DFT results

monoclinic NaBiCuBr₅ (sodium bismuth copper bromide) (#15) by r2SCAN+rVV10 => mean Bader basin volume (Na) 11.3 Å³, mean Bader basin volume (Bi) 22.4 Å³, mean Bader basin volume (Cu) 15.6 Å³, mean Bader basin volume (Br) 39.1 Å³
triclinic (N₂H₆)(C₂O₂N₈) (#2) by r2SCAN+rVV10 => mean Bader basin volume (C) 6.5 Å³, mean Bader basin volume (H) 2.1 Å³, mean Bader basin volume (O) 15.3 Å³, mean Bader basin volume (N) 11.4 Å³
orthorhombic TmNiB₄ (thulium nickel boride) (#55) by r2SCAN meta-GGA => mean Bader basin volume (Tm) 12.3 Å³, mean Bader basin volume (Ni) 9.9 Å³, mean Bader basin volume (B) 8.4 Å³
elemental silicon clathrate V by r2SCAN meta-GGA => mean Bader basin volume (Si) 22.0 Å³
orthorhombic Sc₂Pd₄GaSi (scandium palladium gallium silicide) (#38) by r2SCAN meta-GGA => mean Bader basin volume (Sc) 10.8 Å³, mean Bader basin volume (Pd) 20.1 Å³, mean Bader basin volume (Ga) 13.9 Å³, mean Bader basin volume (Si) 13.2 Å³
monoclinic Rb₃Co₂PaO₆ (rubidium cobalt protactinium oxide) (#12) by r2SCAN+U => mean Bader basin volume (Rb) 20.8 Å³, mean Bader basin volume (Co) 10.3 Å³, mean Bader basin volume (Pa) 15.7 Å³, mean Bader basin volume (O) 13.9 Å³
monoclinic Sc₄PI₅ (#12) by r2SCAN+rVV10 => mean Bader basin volume (Sc) 12.3 Å³, mean Bader basin volume (P) 29.6 Å³, mean Bader basin volume (I) 41.5 Å³
orthorhombic BaLa₁₄Y intermetallic (#38) by r2SCAN meta-GGA => mean Bader basin volume (Ba) 34.3 Å³, mean Bader basin volume (La) 39.6 Å³, mean Bader basin volume (Y) 36.5 Å³